Ga-Zn-O in the amorphous phase (Ga:Zn at. ratio 1:2), O atom (bonded to 1 Ga and 3 Zn; to 1 Ga and 2 Zn without the defect; 2.78 Å from the defect) at interstitial H (charge -1; as H on metal; nearest metals Ga at 1.7 Å, Zn at 1.7 Å, Ga at 2.6 Å, Zn at 2.9 Å and Zn at 3.3 Å) / HSE06 on r2SCAN geometries (remark: such values missed their lab check; a learned potential made the glass; usually not the lowest form at this charge) / ¹⁷O quadrupole coupling constant (C_Q): 3.84 MHz